Calculated properties

Compound; Space group; System; Method; Remark; Result
4H-SiC; P63mc; Gd on Si's site, 4H polytype, quasi-cubic (k) Si site, charge -1, no free-carrier scattering, 1e20 defects/cm³; r²SCAN + T-matrix and Boltzmann transport; this method missed its lab check on dopants that give free carriers; "average phonon-defect relaxation rate 1/τ at 2 THz, mass mismatch only 2.2 ns⁻¹; average phonon-defect relaxation rate 1/τ at 3 THz, mass mismatch only 21 ns⁻¹; average phonon-defect relaxation rate 1/τ at 4 THz, mass mismatch only 250 ns⁻¹; average phonon-defect relaxation rate 1/τ at 6 THz, mass mismatch only 180 ns⁻¹; average phonon-defect relaxation rate 1/τ at 8 THz, mass mismatch only 66 ns⁻¹; average phonon-defect relaxation rate 1/τ at 12 THz, mass mismatch only 66 ns⁻¹"
β-gallium sesquioxide; -; Er_Ga center, octahedral Ga site, neutral charge state, defect concentration 1 × 10²⁰ cm⁻³; PBEsol (partly with r²SCAN force constants) + T-matrix and Boltzmann transport; "the same calculation in r2SCAN missed its lab check; the longest shear waves are probably too slow"; average phonon-defect relaxation rate 1/τ at 1 THz, mass mismatch only 0.21 ns⁻¹
zincblende gallium monoarsenide; -; La_Ga center, 1×10²⁰ cm⁻³ neutral defects, La displaced from the lattice site after relaxation; PBEsol (partly with r²SCAN force constants) + T-matrix and Boltzmann transport; "the same calculation in r2SCAN missed its lab check; from a small supercell, whose images affect the defect strongly"; "average phonon-defect relaxation rate 1/τ at 0.5 THz, mass mismatch only 0.014 ns⁻¹; average phonon-defect relaxation rate 1/τ at 1 THz, mass mismatch only 0.37 ns⁻¹; average phonon-defect relaxation rate 1/τ at 1.5 THz, mass mismatch only 7.1 ns⁻¹; average phonon-defect relaxation rate 1/τ at 2 THz, mass mismatch only 28 ns⁻¹; average phonon-defect relaxation rate 1/τ at 3 THz, mass mismatch only 14 ns⁻¹; average phonon-defect relaxation rate 1/τ at 4 THz, mass mismatch only 5.6 ns⁻¹"
IGZO (ZnInGaO4); R3m, rhombohedral; Fe_Zn center, modeled as ordered, net defect charge +2 e, 2S = 4, defects at 1 × 10²⁶ m⁻³, scattering by free carriers omitted; PBEsol (partly with r²SCAN force constants) + T-matrix and Boltzmann transport; "the same calculation in r2SCAN missed its lab check on dopants that give free carriers; leaves out scattering by the defect's spin or reorientation; the real, disordered material conducts heat much less well"; "average phonon-defect relaxation rate 1/τ at 0.5 THz, mass mismatch only 0.00012 ns⁻¹; average phonon-defect relaxation rate 1/τ at 1 THz, mass mismatch only 0.0020 ns⁻¹; average phonon-defect relaxation rate 1/τ at 1.5 THz, mass mismatch only 0.011 ns⁻¹; average phonon-defect relaxation rate 1/τ at 2 THz, mass mismatch only 0.051 ns⁻¹; average phonon-defect relaxation rate 1/τ at 3 THz, mass mismatch only 0.88 ns⁻¹; average phonon-defect relaxation rate 1/τ at 4 THz, mass mismatch only 2.8 ns⁻¹"